First-principles data

formula  symmetry  system  functional  result
Zn₂Pd₈Co  C2/m, #12  -  DFT-r2SCAN  free-carrier plasma frequency 3.88 eV; root-mean-square Fermi velocity 3.79 ×10⁵ m/s; ρ_0λ product 15.8 ×10⁻¹⁶ Ω m²; minimum plasma frequency 3.60 eV; Drude plasma energy (maximum over directions) 4.37 eV; resistivity × MFP along the best axis 14.7 ×10⁻¹⁶ Ω m²
PtPd₆Ge₂  R3̄m, #166  -  DFT-r2SCAN  occupation n_4d per Pd atom 9.3; palladium 4d band centre (filled states only, Fermi level at zero) -2.98 eV; occupation n_5d per Pt atom 9.0; platinum 5d band centre (filled states only, Fermi level at zero) -3.47 eV; occupation n_4s per Ge atom 1.4; germanium 4s band centre (filled states only, Fermi level at zero) -9.56 eV
LaAu11Ga  C2/m  -  DFT-r2SCAN  occupation n_5d per La atom 2.0; lanthanum 5d band centre (filled states only, Fermi level at zero) -3.45 eV; occupation n_4f per La atom 0.2; lanthanum 4f band centre (filled states only, Fermi level at zero) -2.51 eV; occupation n_5d per Au atom 9.7; gold 5d band centre (filled states only, Fermi level at zero) -4.56 eV
ordered Ta₀.₅Nb₀.₅Te₂  P1, #1  -  r2SCAN+rVV10  formation energy -0.48 eV/atom
Ir₅Fe  P4/mmm, #123  -  DFT-r2SCAN  Fermi-level density of states g(E_F) in the presence of SOC 0.83 per eV per atom; binding energy per atom relative to free atoms (SOC included) 6.14 eV/atom
InTa₂C  P6₃/mmc, #194  -  DFT-r2SCAN  shortest Ta–C bond length 2.18 Å; shortest Ta–In bond length 3.02 Å
IrRuSr₂Si₂  P4̄m2, #115  -  DFT-r2SCAN  Fermi-level density of states g(E_F) in the presence of SOC 0.42 per eV per atom
C₂H₄Ba₂F₂O₆S₂  P2₁/c, #14  -  DFT-HSE06  calculated E_g 7.83 eV
Ba2PtZrO6  Fm-3m  -  r2SCAN+SOC  valence-band spin-splitting energy 0.00 meV; spin-splitting parameter α of the valence band 0.00 eV Å; conduction-band spin splitting 0.00 meV; conduction-band spin-splitting coefficient α 0.00 eV Å
SnAu₁₁La  C2/m, #12  -  DFT-r2SCAN  (ρλ)_max (worst transport axis) 23.6 ×10⁻¹⁶ Ω m²
MoSbO₅  P2₁/c, #14  -  r2SCAN+U  absolute value of the spin moment μ_S at the Mo site (SOC included) 0.49 Bohr magnetons
CrTl₂Cl₄  I4/mmm, #139  -  DFT-HSE06  calculated minimum direct energy gap 1.71 eV
NiTe₂O₅  Pnma, #62  -  r2SCAN+U  absolute value of the spin moment μ_S at the Ni site (SOC included) 1.70 Bohr magnetons
Ta₂SnO₆  C2/c, #15  -  DFT-r2SCAN  electron density-of-states effective mass 8.1 m₀; conduction-band effective DOS at 300 K 5.8e+20 cm⁻³; splitting between the lowest and second-lowest conduction bands 0.11 eV; effective mass of a hole (m*_h) 1.2 m₀; density of states effective mass of holes 2.2 m₀; effective density of states for holes at T = 300 K 8e+19 cm⁻³
SnCrZnF₆  Cc, #9  -  r2SCAN+U  saturation magnetization 0.34 T
MgMn3Ru3As4  P-6m2  99Ru Mössbauer spectrum  DFT-r2SCAN  δ(Ru) relative to metallic Ru -0.61 mm/s; Ru quadrupole interaction eQV_zz 0.37 mm/s; principal EFG component V_zz at the Ru site 4.77 ×10²¹ V/m²; Ru-site field-gradient asymmetry parameter 0.95